First-principles data

According to r2SCAN, a Zn atom (with a share of the trapped electrons; neighbours O at 1.94, 1.94 and 2.37 Å; nearest metal Ga at 2.36 Å; 1.82 Å from the defect) at an O vacancy with one H 4.0 Å away (charge -1; as H on metal; the missing O was bonded to 2 Ga and 2 Zn; the metals nearest to the vacant site are Ga at 1.3 Å, Zn at 1.8 Å, Zn at 2.0 Å, Zn at 3.1 Å and Ga at 3.6 Å) in amorphous In-Ga-Zn-O (In:Ga:Zn = 1:3:6) (remark: a learned potential made the glass; metals trap two of the electrons, and in HSE06 such forms are almost never as stable as charge +1; includes a lasting rearrangement of the glass) has a number of s electrons gained within the atom's sphere on introducing the defect of 0.08.
At the PBEsol on r²SCAN geometries level, Mn migration by the vacancy mechanism in RhAl (Pm-3m) (on Rh's site, paired with a vacancy of Rh) (remark: not checked against measurements) shows an E_b(solute–vacancy), with E_b > 0 for attraction of -0.09 eV.
According to r2SCAN, BAs (F-43m) with Se on 1.56% of the As sites (5.7×10²⁰ cm⁻³) (periodic array of neutral dopants, at the undoped r2SCAN lattice) (remark: not checked against measurements) has an average linear lattice strain if the cell were allowed to relax of 0.022 %, a relative change in lattice parameter per unit dopant concentration of 0.39 Å^3 and a theoretical change in E_g due only to the lattice strain from the dopants of 0.001 eV.
According to rev-vdW-DF2, the surface reaction SiH₃Cl_ad → SiH₂Cl_ad + H_ad on Si-terminated CoSi₂(111) in the presence of 5.4 coadsorbed Co per nm² (in-plane cell area 1.12 nm²) (remark: this method missed its lab check on clean surfaces' barriers; an adsorbed state may be short-lived; it may split as it lands; DFT didn't follow the whole path) has an E_a from the adsorbed reactant of 0.00 eV.
At the PBEsol on r²SCAN+rVV10 geometries level, a free-standing (001) film of 6 cation layers cut from polar orthorhombic (Pca21) Hf0.5Zr0.5O2 (polar axis c, Hf and Zr in alternate planes, 1×2 cell, with 2 × (OH⁻ added on the positive face and H⁺ added on the negative face), doped with 2 Nd for Hf and 1 O vacancy per 53 Å² cell, dopants in the outermost cation layer at the polarization's positive face) (remark: not checked against measurements; includes a lasting rearrangement of the host; sensitive to the arrangement of H) shows a vacuum-level offset of the doped film minus that of the undoped film (positively polarized surface relative to negatively polarized surface) of -0.35 eV.
At the TASK level, interstitial H near the interface of amorphous Al2O3 on amorphous Si3N4 (4.0 Å into the amorphous Si3N4 from interface 2, bonded to 1 N at charge +1, bonded to 1 N at charge -1) (remark: one site in one model; the H stays a proton, with its electrons on the stack's own atoms; the same calculation in HSE06 missed its lab check) shows a spacing of the (q/q−1) and (q+1/q) charge transition levels, U_eff = ε(q/q−1) − ε(q+1/q), at q = 0 of -5.29 eV.
According to r2SCAN, Ga substituting for N (Ga(N)) in vanadium nitride V₂N (P3̄1m, No. 162) (lowest-energy inequivalent site, rich limits bounded by the elemental phases or spontaneous vacancy formation, competing compounds not considered) (remark: not checked against measurements) has a solution energy of Ga under V-rich conditions, relative to bulk Ga of 3.43 eV and a solution energy of Ga under N-rich conditions, relative to bulk Ga of 6.71 eV.
At the DD-PBE0 level, molecular O₂ at an interstitial site in a-In-Ga-O (In:Ga atomic ratio 3:1) (remark: a learned potential made the glass; not checked against measurements, and a related check on crystals missed) shows a standard deviation of the (0/-2) charge transition level across sites adjacent to voids of 0.23 eV, a standard deviation of the (0/-1) charge transition level across sites adjacent to voids of 0.40 eV and a standard deviation of the (-1/-2) charge transition level across sites adjacent to voids of 0.20 eV.